First-principles data

When phosphorus replacing sulfur (P_S) (next to 3 Sn) in monoclinic HfSnS2Se2 (C2/m, #12) (1 of 8 replaced) is calculated with DFT (LDA) (remark: doubtful), the net spin magnetisation per cell is 0.396 Bohr magnetons and the maximum site-projected spin moment is 0.063 Bohr magnetons. When a neutral nitrogen self-interstitial (N_i) in orthorhombic Sc2GaAl2N5 (Imm2, #44) (cell size N_atoms = 50) is calculated with DFT-PBEsol, the net spin magnetisation per cell is 1 Bohr magnetons and the maximum site-projected spin moment is 0.185 Bohr magnetons.